DFT results

With LDA, we obtain for the (110) surface of Sr4CaTe5 [I4/mmm] (13.1 Å film) a CBM depth below vacuum of 2.54 eV. With SCAN+rVV10, we obtain for Pt at the Ir position (site 2 of 2) in Mg3IrO6 [R-3, rhombohedral] (1 out of 4) (remark: not the ground state) a net magnetic moment of the simulation cell (spin only) of 5 Bohr magnetons and a largest local spin magnetic moment μ_spin of 1.538 Bohr magnetons. With N12, we obtain for a (10-10) film of LaRuZn (about 12 Å thick (on the ordered crystal's own axes)) a work function Φ of 2.49 eV. Calculations on the HfTa2NbN4(11-20) surface [P3m1, trigonal] (slab thickness = 7.5 Å) with r²SCAN yield a work function Φ of 4.11 eV. Calculations on Sr at the Ti position in CsCl-type TiRu (1 out of 16) with MACE-MPA-0 (machine-learned potential) yield an energy of substitution of 4.79 eV. Calculations on a (10-10)-oriented film of YbZnPb (around 8 angstroms thick, outermost zinc swapped out for lithium) with r²SCAN yield a work function Φ of 3.72 eV. With HSE06+D3, we obtain for a freestanding sheet of ScBi2SbSe6 [Cm, monoclinic] (1-layer) a computed direct band gap of 1.820 eV and a hole effective mass (harmonic mean over directions) of 0.653 m_e. With PET-OMat-S (machine-learned potential), we obtain for a neutral Cd vacancy in Zr5CdPb3 [P63/mcm, hexagonal] (pure-element reservoirs, 36-atom supercell) an E_form of 0.57 eV. Calculations on Cs2K2ZnBiSb [R3m, rhombohedral] with TPSSh yield a computed bandgap energy of 1.36 eV. With r²SCAN, we obtain for the BaPd2Al5(010) surface [Immm, orthorhombic] (slab thickness = 7.3 Å) a density of electronic states g(E) within roughly 0.2 eV on either side of the Fermi level of 0.612 states/eV per atom. Calculations on Ti5Rh3 [P4/mmm, tetragonal] with r²SCAN-L yield a density of electronic states g(E) within roughly 0.4 eV on either side of the Fermi level of 0.831 states/eV per atom. With vdW-DF-cx+SOC, we obtain for BaCaSrFeO6 [I-4, tetragonal] (remark: doubtful: the run may have ended in a false, metastable or unconverged electronic or spin state) a magnetization M of 0.21 Bohr magnetons per atom.